compound	symmetry	system	method	remark	result
Bi2 Ge1 Mg1	No. 122	-	r²SCAN	-	mass per unit volume 6.214 g/cm3; mean nearest-neighbor separation 2.785 Å; lattice constant a 6.618 Å; unit-cell edge length c 12.57 Å; mean bond length between the Bi site and its 4 nearest neighbours 2.820 Å
C1 Si7	No. 115	-	r²SCAN	-	atomic volume 17.4 A^3/atom
As3 Ga2 In4 P3	No. 156	-	PET-OMAD-S (machine-learned potential)	without LO-TO splitting	maximum zone-center phonon frequency (no LO-TO splitting) 350 1/cm
V-Cu compound V₃Cu	No. 65	5 GPa	HSEsol	without LO-TO splitting	maximum zone-center phonon frequency (no LO-TO splitting) 276 1/cm
Ag-Zn compound AgZn₃	No. 139	-	GGA-PBEsol	-	atomic volume 14.5 A^3/atom
cesium rubidium sodium phosphide (Cs₃RbNa₂P₂)	No. 156	-	HSE	doubtful: it relaxed to a cell whose proportions differ from the given one's by over 8%	atomic volume 40.3 A^3/atom
V-Cr-Ru compound V₃CrRu₄	No. 229	-	GGA-PBEsol	-	N(E) within ~0.2 eV of E_F 1.186 states/eV per atom; spin polarization near the Fermi level 32.91 %; highest spin moment of any atom 2.360 μB
Ta-Ru compound TaRu₅	No. 65	-	GGA-PBEsol	-	atomic volume 14.1 A^3/atom
CaMg5Se6	C2/m	+1% biaxial strain in the (100) plane	GGA-PBEsol	-	computed min. direct gap 2.232 eV
MgZn3O4	P-4m2	-	GGA-PBEsol	doubtful	mean electronic dielectric constant ε_∞ 4.477; isotropically averaged refractive index n(λ → ∞) 2.116
Mg-Y-Pd-Rh compound MgYPdRh	No. 216	fixed MgYPdAu cell	r²SCAN	-	mean nearest-neighbor separation 2.947 Å; mean bond length between the Rh site and its 8 nearest neighbours 2.947 Å
SnGe4	Imma	+2.4% biaxial strain in the (100) plane	vdW-DF-cx	-	N(E) within ~0.2 eV of E_F 0.077 states/eV per atom
As1 Ir1 Te1	No. 198	-	PET-OMAD-S (machine-learned potential)	-	atomic volume 19.7 A^3/atom
Ti-W-Pt compound TiW₂Pt	No. 40	-	PET-OMAD-S (machine-learned potential)	-	atomic volume 15.4 A^3/atom
Bi1 Se3 Si1	No. 162	-	r²SCAN+rVV10	doubtful: it includes the strain energy of another functional's geometry	formation energy per atom -0.47 eV atom⁻¹
Cd-Pt-Ag compound Cd₂PtAg	No. 47	-	optB88-vdW	-	atomic volume 18.3 A^3/atom
ordered Ge₀.₁₂₅Si₀.₈₇₅	No. 35	-	PET-OMAD-S (machine-learned potential)	without LO-TO splitting	maximum zone-center phonon frequency (no LO-TO splitting) 505 1/cm
Au-Zn compound Au₂Zn	No. 36	-	LDA (VWN)	-	computed band-gap energy 0.00 eV
ordered Sn₀.₃₇₅Ge₀.₆₂₅	No. 215	-	GFN1-xTB (tight binding)	-	atomic volume 27.1 A^3/atom
Ag3CuIn2	Pm	+1.5% shear strain between [001] and [010]	PET-OMat-S (machine-learned potential)	without LO-TO splitting	maximum zone-center phonon frequency (no LO-TO splitting) 162 1/cm
Mo2 S5 Te3 Ti2	No. 156	-	rVV10	-	formation energy per atom -0.80 eV atom⁻¹
Cu1 P3 Si2	No. 44	-	DFT-LDA	-	computed band-gap energy 0.00 eV
Pb3 S1 Se2 Sn1 Te1	No. 25	uniaxial [100] strain of +1%	r²SCAN	-	distance from selenium to the furthest atom in its first coordination sphere 3.307 Å; avg. transverse strain ε_T -0.351 %
Cd1 Hg3 Se2 Te2	No. 35	-	r²SCAN	-	atomic volume 32.4 A^3/atom
LiAlS2	I-42d	-	r²SCAN+rVV10	-	atomic volume 19.6 A^3/atom
potassium gallium silicide (KGaSi)	No. 194	-	HSE	-	computed band-gap energy 0.74 eV
Ni-Pd-Sn compound Ni₂PdSn	No. 123	-	GGA-PBEsol	doubtful	room-temperature resistivity 38.0 micro-ohm cm
Cu3 S2 Te2 V1	No. 35	-	r²SCAN	-	m_h* (harmonic average over directions) 0.450 m₀
calcium aluminum telluride (Ca₃Al₂Te₆)	No. 146	-	r²SCAN	without LO-TO splitting	maximum zone-center phonon frequency (no LO-TO splitting) 332 1/cm
Al3 Ga3 P2 Sb4	No. 156	-	GGA-PBEsol	-	atomic volume 26.0 A^3/atom
magnesium sulfide (MgS)	No. 216	-	r²SCAN	-	G_VRH 21.55 GPa; modulus of elasticity (Hill average) 57.84 GPa; C11 76.53 GPa; C12 53.34 GPa; C44 32.59 GPa
Rh7Ga	Fm-3m	on the lattice of Co7Ga	r²SCAN+rVV10	doubtful	N(E) within ~0.2 eV of E_F 0.763 states/eV per atom